Calculated properties

- La₂O(IO₃)(IO₄) in No. 29: r²SCAN+D4 theoretical energy band gap 2.03 eV
- NaMgSc(CN₂)F₄ in No. 62: DFT-HSE06 theoretical energy band gap 5.28 eV